Simulation summary

1. tetragonal LiCuNiTi (#99): MACE-MPA-0 (machine-learned potential) (remark: doubtful: it relaxed to a cell whose proportions differ from the given one's by over 8%) isotropic shear modulus μ (Hill approximation) 20.88 GPa, Hill-averaged Young's modulus 54.95 GPa, elastic stiffness coefficient c11 65.62 GPa, elastic stiffness coefficient c12 35.84 GPa, elastic stiffness coefficient c13 46.42 GPa, elastic stiffness coefficient c33 58.95 GPa
2. CuFeRh2F12 (P-1): DFT-r2SCAN maximum local spin moment 3.996 Bohr magnetons
3. tetragonal ScLaPbO₄ (#107): DFT-PBE hole effective mass (harmonic mean over directions) 0.850 m0
4. InGaAl2S6 (Cm): DFT-PBEsol (remark: doubtful) conduction-band effective mass 0.18 m0
5. rhombohedral ScAuNI (#160): rev-vdW-DF2 near-Fermi-level density of states (DOS, window half-width ≈ 0.2 eV) 0.037 states/eV per atom
6. skippenite (Bi₂Se₂Te): DFT (LDA) (remark: doubtful: it includes the strain energy of another functional's geometry) ΔEf -0.25 eV per atom; vs measured: formation enthalpy = -128 kJ/mol
7. HfTa5N6 (P-6m2): PET-OMat-S (machine-learned potential) atomic volume 10.9 Å³ per atom
8. orthorhombic ordered Si₀.₅Sn₀.₅ (#51), +1.5% (001) biaxial strain, out-of-plane dimension fixed: DFT-PBE (remark: without LO-TO splitting) highest phonon wavenumber at q = 0 (without LO–TO splitting) 370 1/cm
9. cubic GeSnO₃ (#221): PET-OMAD-S (machine-learned potential) atomic volume 12.9 Å³ per atom
10. hcp copper, +1% [11-20] uniaxial strain: MACE-MPA-0 (machine-learned potential) (remark: without LO-TO splitting) highest phonon wavenumber at q = 0 (without LO–TO splitting) 236 1/cm
11. rocksalt lead monosulfide: HSE06@PBE theoretical electronic band gap 0.81 eV; vs measured: band gap = 0.41 eV (bulk)
12. PdTaNbS6, sheet: r2SCAN+rVV10 work function Φ 5.61 eV